Simulation summary

SrFe$_{3}$O$_{5}$ (No. 63) by r2SCAN+U → theoretical energy band gap 1.66 eV